With PET-OMat-S (machine-learned potential), we obtain for YSH (P6̄m2, no. 187) (+1.6% equibiaxial strain in (112̄0)) a cell volume per atom of 15.6 Å^3/atom.